Calculated properties

ordered Hf0.5Zr0.5Se5 [Amm2, #38] by r²SCAN0 (remark: doubtful: it includes the strain energy of another functional's geometry) → energy of mixing from ZrSe5 and HfSe5 in the Cmcm structure 0.046 meV/atom